Rb$_{2}$SbCl$_{5}$ (I4mm); r²SCAN+rVV10; static dielectric constant κ 7
Mg$_{3}$GeS$_{4}$ (R3m); HSE06 hybrid DFT; calculated band gap 0.5 eV